Calculated properties

According to r²SCAN, the Hf$_2$Co$_3$Ni$_4$ (001) surface (#12) (remark: on (001), O next to Hf, H to Hf and Ni) has a r2SCAN activation energy for dissociation of adsorbed H$_2$O of 0.41 eV and a H$_2$O dissociation TS energy (r2SCAN) of -0.322 eV.
According to r²SCAN, the AlB2-type MnB$_2$ (10$\bar{1}$1) surface (remark: on (10−11), O next to Mn, H to B and Mn) has a r2SCAN activation energy for dissociation of adsorbed H$_2$O of 1.01 eV, a r2SCAN H$_2$O(g) dissociative chemisorption barrier of 0.73 eV and a H$_2$O dissociation TS energy (r2SCAN) of 0.731 eV.
At the r²SCAN level, the (110) surface of Y3GaO6 (Cmc21) (remark: on (110), O next to Y, H to O and Y) shows a r2SCAN activation energy for dissociation of adsorbed H$_2$O of 0.05 eV and a H$_2$O dissociation TS energy (r2SCAN) of -1.12 eV.
At the r²SCAN level, the (100) surface of rock-salt TiC (Fm-3m) (remark: on (100), O next to Ti, H to C and Ti) shows a r2SCAN activation energy for dissociation of adsorbed H$_2$O of 0.54 eV and a H$_2$O dissociation TS energy (r2SCAN) of -0.03 eV.
At the r²SCAN level, the TiIr (101) surface (#123) (remark: on (101), O next to Ti, H to Ir and Ti) shows a r2SCAN activation energy for dissociation of adsorbed H$_2$O of 0.26 eV, a r²SCAN co-adsorption energy of adjacent H$_2$O fragments of -1.98 eV and a H$_2$O dissociation TS energy (r2SCAN) of -0.757 eV.
At the r²SCAN level, the RhPb$_2$ (110) surface (#140) (remark: on (110), O next to Pb, H to Rh) shows a r2SCAN activation energy for dissociation of adsorbed H$_2$O of 1.02 eV, a r2SCAN H$_2$O(g) dissociative chemisorption barrier of 0.76 eV, a r²SCAN co-adsorption energy of adjacent H$_2$O fragments of 0.00 eV and a H$_2$O dissociation TS energy (r2SCAN) of 0.765 eV.
According to r²SCAN, the Hf$_2$TiSi$_2$ (211) surface (#127) (remark: on (211), O next to Hf and Ti, H to Hf and Si) has a r2SCAN activation energy for dissociation of adsorbed H$_2$O of 0.08 eV and a H$_2$O dissociation TS energy (r2SCAN) of -1.207 eV.
According to r²SCAN, the (11-21) surface of Zr3Cu4Ge2 (P-62m) (remark: on the Cu side of (11−21), O next to Zr, H to Cu and Zr) has a r2SCAN activation energy for dissociation of adsorbed H$_2$O of 0.33 eV, a H$_2$O dissociation TS energy (r2SCAN) of -0.808 eV and a r²SCAN co-adsorption energy of adjacent H$_2$O fragments of -3.32 eV.